{"compound": "HfTiSe4", "space_group": "C2/c", "method": "HSE06+D3(BJ)", "remark": "doubtful: it includes the strain energy of another functional's geometry", "energy of formation [eV per atom]": -1.38}